Task: estimate the r2SCAN molecular dynamics result for the recoil ejection of HfCl from the surface of hydroxylated monoclinic HfO2(-111) surface (terminal OH 2.3 nm⁻², bridging OH 2.3 nm⁻²) after OH-to-Cl substitution of 3.1 nm⁻² (collective outward surface-normal recoil of 24.47 eV on HfCl with its co-shared ligands, 6 Hf-O, 1 Hf-Cl and 1 Cl-Hf substrate bonds, Hf 2.51 Å below the highest atom, 1.31 nm² cell, 0 K, one trajectory, ejecta = kicked atoms and ligands that came along, less those that separated).
Answer: backward pull on the departing fragment at 95.8 fs 4.91 eV/Å, backward pull on the departing fragment at 115.3 fs 3.77 eV/Å, backward pull on the departing fragment at 137.8 fs 1.20 eV/Å, backward pull on the departing fragment at 161.8 fs 1.40 eV/Å, backward pull on the departing fragment at 187.3 fs 0.17 eV/Å and backward pull on the departing fragment at 214.3 fs 2.64 eV/Å